[LAK] face-centered cubic iridium: density of states within about 0.4 eV of the Fermi level = 0.822 states/eV per atom
[GGA-PBEsol] SiGeO4 [Cmmm], Ti substituting for Ge, under -2.25% of biaxial strain in the (001) plane ({001} on the underlying tetragonal axes), 1 in 4: lattice constant a = 5.926 Å, lattice constant b = 5.991 Å, lattice constant c = 2.846 Å, mean distance from the doped site to its 6 nearest neighbours = 1.904 Å, change in volume per atom = 0.781 %
[GGA-PBE] In₂Al₂As₃Sb [No. 160], neutral Al-on-Sb antisite defect, 32-atom cell, chemical potentials of the pure elements (remark: doubtful: it includes the strain energy of another functional's geometry): formation energy = 0.66 eV
[PBE+D3(BJ)] BiVS₂Se₂ [No. 6]: formation energy = -0.48 eV per atom
[r2SCAN+rVV10] Fe₄Ni [No. 87]: magnetic moment = 2.39 μB per atom; vs measured: Fe0.8Ni0.2 (alloy): saturation moment per atom 2.22 μB
[DFT-LDA] Y₂Ni₂SiTe [No. 160]: calculated smallest direct gap = 0.714 eV
[r2SCAN meta-GGA] titanium orthosilicate [No. 65]: lattice constant a = 6.221 Å, lattice constant b = 6.290 Å, lattice constant c = 2.788 Å, density = 4.261 g/cm³, mean distance to the nearest neighbour = 1.821 Å, mean distance from Si to its 6 nearest neighbours = 1.805 Å
[DFT-LDA] ScRu [No. 166], neutral missing Ru atom, in-plane strain: +2% biaxial, plane: (111), cell size: 32 atoms, μ_Sc at the Sc-rich limit (remark: doubtful: it includes the strain energy of another functional's geometry): formation energy = 0.35 eV
[GGA-PBEsol] SnGePAs [No. 8], neutral Ge interstitial, 36-atom supercell: density of states within about 0.4 eV of the Fermi level = 0.282 states/eV per atom
[r2SCAN meta-GGA] titanium(001) slab [No. 225], 12.2 Å slab: density of states within about 0.2 eV of the Fermi level = 1.946 states/eV per atom
[GGA-PBE] GeSe2 [Fdd2], (100) surface, 12.7 Å film: mean distance to the nearest neighbour = 2.374 Å, distance between the film's outermost nuclei = 11.62 Å, shortest distance between two atoms = 2.282 Å
[GGA-PBE] gamma-MoC [P-6m2], neutral C interstitial, 36-atom cell, C-rich: formation energy = 3.55 eV
[PBE+D3(BJ)] dialuminum triselenide [No. 9], As-for-Se substitution (site 1 of 3), sublattice concentration 1/18 (remark: doubtful: it includes the strain energy of another functional's geometry): substitution energy = 1.86 eV
[rigid-ion Morse (force field)] Ge₃SiO₈ [No. 12]: volume = 9.1 Å³ per atom
[GGA-PBE] Bi₂Sb₄Te₆Se₃, 2D slab (remark: doubtful: it includes the strain energy of another functional's geometry): formation energy = -0.19 eV per atom
[GGA-PBE] InAl₃O₆ [No. 146], Zn-for-In substitution, sublattice concentration 1/4: calculated widest gap near the Fermi level = 3.650 eV, calculated gap between filled and empty levels = 0.000 eV